DFT results

r2SCAN+rVV10 gives NiS2 (nickel disulphide) in R-3m an in-plane (ab) hole effective mass of 0.71 m₀ and a hole effective mass along the c axis of 0.46 m₀.
HSE06 gives C8H2O4F4·2H2O in P21/c a theoretical minimum direct band gap of 4.12 eV and a theoretical fundamental gap including spin–orbit effects of 4.01 eV.